DFT results

With HSE06, we obtain for the Zr_{Y}–V_{O} complex in cubic Y2O3 (charge 0, spin 1/2, on the Y site with 6 O at a mean 2.28 Å, about C1 symmetry) a net unpaired spin on all oxygen atoms combined of 0.32 electrons, a net unpaired spin on all yttrium atoms combined of 0.49 electrons and a net unpaired spin on all zirconium atoms combined of 0.19 electrons.
With PBEsol on HSE06 geometries, we obtain for S on O's site next to Zr on Si's site in α-quartz SiO2 in P3221 (charge +3, spin 1/2, about C1 symmetry) a net unpaired spin on all oxygen atoms combined of 0.32 electrons, a net unpaired spin on all sulfur atoms combined of 0.67 electrons, a net unpaired spin on all silicon atoms combined of 0.01 electrons and a net unpaired spin on all zirconium atoms combined of 0.00 electrons.
With PBEsol on HSE06 geometries, we obtain for Pb on Zr's site in monoclinic ZrO2 in P21/c (charge +1, spin 1/2, about C1 symmetry) a net unpaired spin on all oxygen atoms combined of 1.03 electrons, a net unpaired spin on all lead atoms combined of 0.00 electrons and a net unpaired spin on all zirconium atoms combined of -0.03 electrons.